Simulation summary

| crystal | symmetry | method | result |
|---|---|---|---|
| YPd3Si | P4mm | DFT-r2SCAN | absorptive part of the interband relative permittivity at 3 eV 10; absorptive part of the interband relative permittivity at 5 eV 5.1 |
| MoNi2Ir | Pnma | DFT-r2SCAN | absorptive part of the interband relative permittivity at 0.5 eV 91; absorptive part of the interband relative permittivity at 0.75 eV 80; absorptive part of the interband relative permittivity at 1 eV 58; absorptive part of the interband relative permittivity at 1.25 eV 47; absorptive part of the interband relative permittivity at 1.5 eV 40; absorptive part of the interband relative permittivity at 2 eV 47 |
| Yb₂Tl | Pnma | DFT-r2SCAN | absorptive part of the interband relative permittivity at 0.5 eV 53; absorptive part of the interband relative permittivity at 0.75 eV 31; absorptive part of the interband relative permittivity at 1 eV 29; absorptive part of the interband relative permittivity at 1.25 eV 28; absorptive part of the interband relative permittivity at 1.5 eV 23; absorptive part of the interband relative permittivity at 2 eV 19 |
| YRh₂Ir₃ | P6/mmm | DFT-r2SCAN | absorptive part of the interband relative permittivity at 3 eV 15; absorptive part of the interband relative permittivity at 5 eV 7.5 |
| Y2PtAuGa4 | Amm2 | DFT-r2SCAN | absorptive part of the interband relative permittivity at 3 eV 17; absorptive part of the interband relative permittivity at 5 eV 9.5 |
| Ta₃Mo₁₃ | Amm2 | DFT-r2SCAN | absorptive part of the interband relative permittivity at 3 eV 23; absorptive part of the interband relative permittivity at 5 eV 19 |
| BaRhPdSb₂ | P4/nmm | DFT-r2SCAN | absorptive part of the interband relative permittivity at 3 eV 7.0; absorptive part of the interband relative permittivity at 5 eV 8.0 |
| silver tellurate | Fddd | DFT-r2SCAN | absorptive part of the interband relative permittivity at 3 eV 1.9; absorptive part of the interband relative permittivity at 5 eV 2.4 |
| Ba₄Au₃In | Pmm2 | DFT-r2SCAN | absorptive part of the interband relative permittivity at 3 eV 4.8; absorptive part of the interband relative permittivity at 5 eV 5.6 |
| Cu₂As | P4/nmm | DFT-r2SCAN | absorptive part of the interband relative permittivity at 0.5 eV 44; absorptive part of the interband relative permittivity at 0.75 eV 26; absorptive part of the interband relative permittivity at 1 eV 19; absorptive part of the interband relative permittivity at 1.25 eV 16; absorptive part of the interband relative permittivity at 1.5 eV 11; absorptive part of the interband relative permittivity at 2 eV 5.7 |
| Nb4GaSi | P4/mcc | DFT-r2SCAN | absorptive part of the interband relative permittivity at 3 eV 17; absorptive part of the interband relative permittivity at 5 eV 11 |
| BaSr₂Ga₂Ge₂ | Immm | DFT-r2SCAN | absorptive part of the interband relative permittivity at 0.5 eV 6.5; absorptive part of the interband relative permittivity at 0.75 eV 5.3; absorptive part of the interband relative permittivity at 1 eV 8.2; absorptive part of the interband relative permittivity at 1.25 eV 10; absorptive part of the interband relative permittivity at 1.5 eV 13; absorptive part of the interband relative permittivity at 2 eV 13 |